Computed values

Hf₂CdC (space group R3m, no. 160)
functional: r2SCAN+SOC
remark: doubtful: it includes the strain energy of another functional's geometry
energy of formation: -0.64 eV per atom

MgNi3Sc4 (space group Im-3m)
functional: HSE06
energy of formation: -0.30 eV per atom

CaPtH₂ (space group R3̄m, no. 166)
functional: SCAN+rVV10
energy of formation: -0.67 eV per atom

Ti4Ru3Al (space group Pmmm)
functional: HSE06
remark: doubtful: it includes the strain energy of another functional's geometry
energy of formation: -0.81 eV per atom

Zn2HgTe3 (space group I212121)
functional: OFR2
energy of formation: -0.26 eV per atom

Cd₃SnSe₄ (space group I4̄2m, no. 121)
functional: HSE06
energy of formation: -0.58 eV per atom

Li₂CaGeSe₂S₂ (space group Fmm2, no. 42)
functional: r2SCAN+SOC
energy of formation: -1.31 eV per atom

PbCdSnS₃ (space group P3m1, no. 156)
functional: WC
remark: doubtful: it includes the strain energy of another functional's geometry
energy of formation: -0.51 eV per atom